Relaxed structures from a DFT study of Cl substituting for Co at the coincidence interface of B20 CoSi(001) with TiN(001)

They can include metastable forms and reference structures, such as a clean host or a free molecule. Learned potentials proposed many of the starting structures, and made any amorphous part.

A periodic cell (ClCo47N36Si48Ti36), relaxed in r2SCAN with the first 34 atoms held:
168
Lattice="8.7644 0 0 0 8.7644 0 0.3739 -0.2169 22.9423" pbc="T T T"
N 5.925 0.057 19.01
N 5.936 2.935 19.006
N 8.79 2.94 19.036
N 2.962 5.871 19.044
Ti 4.413 7.338 19.049
N 2.968 0.06 19.062
N 8.785 0.053 19.064
N 2.959 2.928 19.065
Ti 4.426 4.424 19.058
Ti 1.547 7.343 19.135
Ti 1.506 1.495 19.152
Ti 1.539 4.403 19.208
Ti 7.34 4.397 19.209
N 8.827 5.878 19.2
Ti 7.326 7.345 19.234
Ti 4.462 1.491 19.299
N 5.85 5.879 19.279
Ti 7.349 1.504 19.689
Co 0.425 5.918 21.166
Co 5.097 5.923 21.295
Si 8.553 8.206 21.546
Co 5.052 1.561 21.612
Si 8.507 3.62 21.563
Si 4.158 3.701 21.565
Si 4.182 8.142 21.558
Co 0.649 1.554 21.657
Si 2.824 1.479 22.137
Si 2.768 5.881 22.097
Si 7.205 1.49 22.332
Co 1.906 3.776 22.336
Si 7.161 5.866 22.259
Co 1.953 8.06 22.337
Co 6.333 3.729 22.407
Co 6.362 8.09 22.392
Co 3.713 3.005 0.715
Si 0.212 5.246 0.692
Si 4.589 5.245 0.682
Co 3.736 7.345 0.658
Co 8.141 7.351 0.658
Si 0.255 0.829 0.762
Si 4.608 0.829 0.755
Co 8.122 3.027 0.763
Si 1.581 3.028 1.512
Si 5.955 3.035 1.548
Si 1.599 7.394 1.5
Si 5.978 7.404 1.525
Co 2.468 0.787 1.58
Co 6.858 0.788 1.594
Co 2.458 5.181 1.552
Co 6.843 5.189 1.579
Co 0.252 6.092 2.844
Co 4.626 6.085 2.835
Co 0.257 1.705 2.865
Co 4.63 1.703 2.861
Si 3.756 3.854 2.898
Si 8.149 3.865 2.915
Si 3.763 8.223 2.885
Si 8.154 8.223 2.893
Si 2.393 1.653 3.701
Si 6.769 1.655 3.705
Co 1.528 3.896 3.748
Si 2.387 6.034 3.687
Si 6.767 6.039 3.697
Co 1.527 8.268 3.74
Co 5.901 8.27 3.742
Co 5.893 3.893 3.755
Co 3.705 2.968 5.031
Co 8.076 2.975 5.015
Co 3.697 7.346 5.011
Co 8.082 7.358 5.018
Si 0.186 0.819 5.052
Si 4.566 0.822 5.071
Si 0.192 5.214 5.054
Si 4.561 5.204 5.062
Co 2.42 0.783 5.91
Co 6.797 0.772 5.893
Si 1.554 3.015 5.857
Si 5.923 3.006 5.878
Co 2.422 5.161 5.92
Co 6.802 5.165 5.893
Si 1.552 7.401 5.872
Si 5.929 7.383 5.858
Co 0.215 1.699 7.15
Co 4.582 1.661 7.237
Si 8.113 3.848 7.221
Co 0.237 6.073 7.176
Co 4.598 6.058 7.19
Si 3.707 8.186 7.216
Si 3.724 3.832 7.263
Si 8.106 8.227 7.269
Si 6.752 1.642 7.985
Si 2.292 1.658 8.049
Co 5.882 3.904 8.044
Si 6.786 6.025 8.004
Co 5.86 8.238 8.027
Co 1.477 3.873 8.056
Si 2.344 6.015 8.067
Co 1.497 8.258 8.089
Co 7.988 2.941 9.311
Si 4.255 0.75 9.397
Si 8.872 0.806 9.444
Co 3.63 2.927 9.418
Co 3.669 7.318 9.358
Co 8.118 7.322 9.357
Si 4.48 5.137 9.53
Si 0.18 5.169 9.483
Si 5.836 7.107 10.043
Si 1.383 2.968 10.152
Si 5.812 3.157 10.178
Co 2.34 5.137 10.234
Co 6.807 5.174 10.213
Co 2.239 0.762 10.313
Si 1.531 7.329 10.272
Cl 6.126 0.499 10.709
Ti 8.844 5.888 12.107
Ti 2.979 2.972 12.233
Ti 3.001 5.883 12.644
Ti 8.846 0.016 12.74
Ti 3.038 0.06 12.708
N 1.553 1.505 12.712
Ti 8.839 2.974 12.728
N 7.431 4.471 12.749
N 4.44 1.543 12.799
N 7.408 1.532 12.803
Ti 5.899 3 12.786
N 4.439 4.426 12.764
N 1.502 4.456 12.799
Ti 5.962 5.916 12.753
N 1.517 7.313 12.756
N 7.419 7.34 12.796
N 4.463 7.358 12.754
Ti 5.916 0.055 12.912
N 2.983 0.045 14.81
N 8.852 0.049 14.819
Ti 1.553 1.531 14.832
Ti 7.389 1.515 14.839
N 5.923 2.981 14.849
N 8.844 2.97 14.835
Ti 1.529 4.434 14.802
N 2.988 5.887 14.811
N 5.92 0.049 14.908
Ti 4.43 1.534 14.855
N 2.979 2.973 14.86
Ti 4.42 4.415 14.862
Ti 7.406 4.454 14.854
N 5.917 5.883 14.858
Ti 1.514 7.318 14.866
Ti 4.45 7.34 14.885
Ti 7.407 7.327 14.881
N 8.844 5.884 14.955
Ti 2.991 0.049 16.982
Ti 8.794 0.048 17.014
Ti 5.928 0.076 16.989
N 1.514 1.5 17
N 4.441 1.508 17.024
N 7.378 1.505 16.976
Ti 5.924 2.933 16.985
Ti 2.988 2.961 17.026
Ti 8.803 2.956 17.011
N 4.445 4.417 16.997
Ti 2.958 5.871 16.977
Ti 5.91 5.882 16.986
N 1.511 7.348 17.043
N 4.443 7.343 16.999
N 1.511 4.415 17.06
N 7.367 4.429 17.057
Ti 8.827 5.878 17.091
N 7.368 7.332 17.07

A slab (ClCo47N36Si48Ti36, net moment 0.6 μB), relaxed in r2SCAN with the first 34 atoms held:
168
Lattice="8.7644 0 0 0 8.7644 0 0 0 33.68" pbc="T T F"
N 5.925 0.057 12.906
N 0.026 2.94 12.932
N 5.936 2.935 12.901
N 2.962 5.871 12.94
Ti 4.413 7.338 12.945
N 0.021 0.053 12.96
N 2.968 0.06 12.958
Ti 1.506 1.495 13.048
N 2.959 2.928 12.961
Ti 4.426 4.424 12.954
Ti 1.547 7.343 13.03
Ti 1.539 4.403 13.104
Ti 7.34 4.397 13.105
N 0.063 5.878 13.096
Ti 7.326 7.345 13.13
Ti 4.462 1.491 13.195
N 5.85 5.879 13.174
Ti 7.349 1.504 13.584
Co 0.425 5.918 15.061
Co 5.097 5.923 15.191
Si 8.553 8.206 15.441
Co 5.052 1.561 15.507
Si 8.507 3.62 15.458
Si 4.158 3.701 15.461
Si 4.182 8.142 15.454
Co 0.649 1.554 15.553
Si 2.824 1.479 16.033
Si 2.768 5.881 15.992
Si 7.205 1.49 16.228
Co 1.906 3.776 16.232
Si 7.161 5.866 16.155
Co 1.953 8.06 16.233
Co 6.333 3.729 16.303
Co 6.362 8.09 16.288
Cl 2.954 0.001 4.075
Ti 2.968 0.028 6.409
N 7.353 1.492 6.509
N 1.509 4.415 6.549
N 7.352 4.417 6.549
N 7.352 7.33 6.55
N 1.504 1.497 6.586
N 4.435 1.498 6.561
N 4.428 4.415 6.553
N 1.502 7.326 6.599
N 4.434 7.327 6.594
Ti 0.053 0.027 6.699
Ti 5.887 0.027 6.691
Ti 2.967 2.948 6.7
Ti 0.045 2.957 6.705
Ti 5.896 2.959 6.701
Ti 0.039 5.87 6.745
Ti 2.966 5.879 6.719
Ti 5.899 5.872 6.734
N 0.043 0.034 8.718
N 2.967 0.034 8.685
N 5.896 0.035 8.704
Ti 1.524 1.472 8.745
Ti 4.411 1.474 8.71
Ti 7.357 1.497 8.695
N 0.051 2.944 8.717
N 5.888 2.944 8.707
N 2.969 2.954 8.71
Ti 1.496 4.408 8.749
N 2.967 5.87 8.714
N 5.887 5.88 8.748
Ti 7.354 7.334 8.747
Ti 4.438 4.408 8.765
Ti 7.354 4.413 8.752
N 0.052 5.88 8.771
Ti 1.519 7.356 8.765
Ti 4.413 7.359 8.759
N 7.357 1.492 10.833
Ti 2.951 5.874 10.841
Ti 0.016 0.045 10.898
Ti 2.981 0.038 10.887
Ti 5.91 0.064 10.864
N 1.5 1.491 10.894
N 4.435 1.495 10.885
Ti 0.021 2.946 10.893
Ti 2.974 2.943 10.863
Ti 5.919 2.924 10.863
N 1.501 4.406 10.939
N 4.436 4.41 10.883
N 7.351 4.419 10.935
Ti 0.045 5.871 10.917
Ti 5.899 5.877 10.88
N 1.499 7.346 10.932
N 4.436 7.341 10.878
N 7.351 7.332 10.937
Co 4.11 7.136 17.518
Co 8.518 7.139 17.516
Si 0.64 0.621 17.62
Si 4.992 0.62 17.614
Co 4.093 2.793 17.576
Co 8.498 2.812 17.622
Si 0.597 5.03 17.561
Si 4.971 5.031 17.553
Si 1.966 2.822 18.387
Si 6.342 2.828 18.421
Co 2.844 4.965 18.432
Si 1.979 7.188 18.371
Si 6.364 7.199 18.394
Co 2.859 0.565 18.459
Co 7.251 0.572 18.468
Co 7.231 4.973 18.453
Co 0.658 1.498 19.747
Co 5.036 1.495 19.743
Co 0.652 5.886 19.73
Co 5.032 5.884 19.721
Si 4.159 3.651 19.785
Si 8.551 3.657 19.804
Si 4.166 8.018 19.784
Si 8.556 8.018 19.785
Si 2.799 1.449 20.6
Si 7.18 1.451 20.609
Si 2.795 5.835 20.588
Si 7.175 5.835 20.602
Co 1.929 8.069 20.644
Co 6.311 8.069 20.646
Co 1.929 3.695 20.653
Co 6.304 3.696 20.651
Co 4.115 2.771 21.924
Co 8.497 2.775 21.932
Co 4.111 7.155 21.931
Co 8.499 7.152 21.93
Si 0.603 0.626 21.977
Si 4.984 0.625 21.98
Si 0.607 5.014 21.983
Si 4.989 5.017 21.973
Co 2.839 0.581 22.849
Co 7.225 0.577 22.846
Si 1.979 2.814 22.785
Si 6.356 2.818 22.787
Co 2.848 4.969 22.834
Si 1.974 7.208 22.791
Si 6.358 7.205 22.789
Co 7.224 4.966 22.852
Co 0.649 1.501 24.124
Co 5.044 1.506 24.12
Co 0.671 5.897 24.131
Co 5.058 5.898 24.118
Si 8.537 3.649 24.19
Si 4.167 3.651 24.177
Si 4.154 8.042 24.21
Si 8.536 8.019 24.187
Si 2.777 1.434 25.024
Si 7.156 1.443 25.009
Co 1.912 3.681 24.977
Co 6.295 3.667 25.012
Si 2.817 5.83 24.964
Si 7.186 5.824 25.015
Co 6.304 8.039 25.03
Co 1.913 8.091 25.058
Co 4.115 2.71 26.271
Co 8.55 2.728 26.316
Co 4.145 7.142 26.304
Co 8.546 7.141 26.333
Si 0.575 0.598 26.424
Si 4.947 0.584 26.516
Si 0.652 4.954 26.552
Si 5.055 4.973 26.567
Co 7.161 0.538 27.146
Si 2.013 2.831 27.147
Co 2.878 4.92 27.058
Co 7.228 4.908 27.13
Si 1.992 6.998 27.097
Si 6.358 2.748 27.181
Si 6.373 7.104 27.193

A slab (ClCo47N36Si48Ti36, net moment 0.4 μB), relaxed in r2SCAN with the first 34 atoms held:
168
Lattice="8.7644 0 0 0 8.7644 0 0 0 33.68" pbc="T T F"
N 5.925 0.057 12.906
N 0.026 2.94 12.932
N 5.936 2.935 12.901
N 2.962 5.871 12.94
Ti 4.413 7.338 12.945
N 0.021 0.053 12.96
N 2.968 0.06 12.958
Ti 1.506 1.495 13.048
N 2.959 2.928 12.961
Ti 4.426 4.424 12.954
Ti 1.547 7.343 13.03
Ti 1.539 4.403 13.104
Ti 7.34 4.397 13.105
N 0.063 5.878 13.096
Ti 7.326 7.345 13.13
Ti 4.462 1.491 13.195
N 5.85 5.879 13.174
Ti 7.349 1.504 13.584
Co 0.425 5.918 15.061
Co 5.097 5.923 15.191
Si 8.553 8.206 15.441
Co 5.052 1.561 15.507
Si 8.507 3.62 15.458
Si 4.158 3.701 15.461
Si 4.182 8.142 15.454
Co 0.649 1.554 15.553
Si 2.824 1.479 16.033
Si 2.768 5.881 15.992
Si 7.205 1.49 16.228
Co 1.906 3.776 16.232
Si 7.161 5.866 16.155
Co 1.953 8.06 16.233
Co 6.333 3.729 16.303
Co 6.362 8.09 16.288
N 1.508 1.493 6.53
N 4.429 1.494 6.511
N 7.352 1.493 6.497
N 1.51 4.418 6.54
N 4.427 4.417 6.543
N 7.352 4.42 6.538
N 1.509 7.334 6.548
N 4.428 7.335 6.54
N 7.353 7.333 6.538
Ti 0.048 0.031 6.705
Ti 2.967 0.035 6.708
Ti 5.892 0.029 6.698
Ti 0.048 2.956 6.702
Ti 2.967 2.953 6.707
Ti 5.892 2.958 6.698
Ti 0.043 5.875 6.743
Ti 2.968 5.876 6.726
Ti 5.896 5.876 6.731
N 0.045 0.035 8.723
N 2.968 0.034 8.712
N 5.894 0.037 8.709
Ti 1.502 1.494 8.748
Ti 4.429 1.495 8.713
Ti 7.358 1.495 8.695
N 0.045 2.951 8.72
N 2.969 2.954 8.715
N 5.894 2.951 8.708
Ti 1.5 4.409 8.75
N 2.967 5.875 8.719
N 5.893 5.876 8.748
Ti 7.354 7.338 8.746
Ti 4.434 4.41 8.768
Ti 7.354 4.413 8.75
N 0.048 5.876 8.773
Ti 1.501 7.341 8.771
Ti 4.434 7.341 8.764
N 7.357 1.494 10.832
Ti 2.952 5.871 10.845
Ti 0.014 0.045 10.902
Ti 2.98 0.045 10.86
Ti 5.913 0.063 10.866
N 1.499 1.493 10.894
N 4.435 1.496 10.885
Ti 0.023 2.946 10.894
Ti 2.974 2.946 10.868
Ti 5.916 2.922 10.864
N 1.5 4.407 10.939
N 4.438 4.41 10.883
N 7.351 4.419 10.933
Ti 0.044 5.872 10.917
Ti 5.899 5.878 10.879
N 1.498 7.346 10.931
N 4.437 7.34 10.878
N 7.351 7.332 10.938
Co 4.11 7.136 17.518
Co 8.518 7.139 17.516
Si 0.64 0.621 17.62
Si 4.992 0.62 17.615
Co 4.092 2.793 17.575
Co 8.498 2.812 17.622
Si 0.597 5.03 17.561
Si 4.972 5.031 17.553
Si 1.966 2.822 18.388
Si 6.342 2.828 18.421
Co 2.844 4.965 18.431
Si 1.979 7.188 18.371
Si 6.364 7.199 18.394
Co 2.859 0.565 18.459
Co 7.251 0.572 18.468
Co 7.231 4.972 18.452
Co 0.659 1.497 19.747
Co 5.035 1.495 19.744
Co 0.652 5.886 19.729
Co 5.031 5.884 19.72
Si 4.158 3.65 19.784
Si 8.552 3.657 19.804
Si 4.165 8.018 19.784
Si 8.556 8.018 19.787
Si 2.797 1.447 20.603
Si 7.179 1.45 20.61
Si 2.794 5.835 20.587
Si 7.177 5.836 20.601
Co 1.929 8.071 20.647
Co 6.311 8.069 20.645
Co 1.929 3.694 20.653
Co 6.303 3.696 20.65
Co 4.109 2.77 21.923
Co 8.497 2.775 21.931
Co 4.105 7.157 21.93
Co 8.502 7.154 21.931
Si 0.603 0.628 21.981
Si 4.981 0.624 21.982
Si 0.609 5.015 21.983
Si 4.987 5.015 21.966
Co 7.225 0.581 22.846
Si 1.977 2.818 22.791
Si 6.357 2.82 22.787
Co 2.846 4.967 22.829
Co 7.23 4.965 22.846
Si 1.974 7.211 22.801
Si 6.359 7.207 22.786
Co 2.834 0.577 22.865
Co 0.65 1.506 24.126
Co 5.038 1.512 24.115
Co 0.683 5.902 24.131
Co 5.058 5.889 24.093
Si 4.162 3.654 24.179
Si 8.537 3.654 24.194
Si 4.152 8.038 24.206
Si 8.542 8.021 24.191
Si 2.772 1.438 25.041
Si 7.15 1.448 25.012
Co 1.908 3.7 24.983
Co 6.295 3.665 25.008
Si 2.822 5.834 24.965
Si 7.178 5.827 25.006
Co 6.296 8.048 25.01
Co 1.913 8.097 25.128
Co 4.111 2.716 26.274
Co 8.557 2.74 26.322
Co 4.16 7.129 26.269
Co 8.525 7.127 26.305
Si 0.534 0.601 26.408
Si 4.919 0.566 26.519
Si 0.676 5.004 26.594
Si 5.061 4.985 26.552
Co 7.144 0.538 27.141
Co 2.896 4.938 27.08
Co 7.233 4.909 27.119
Si 6.356 2.752 27.179
Si 2.007 2.862 27.154
Si 2.05 7.061 27.234
Si 6.367 7.108 27.174
Cl 1.877 7.84 29.17
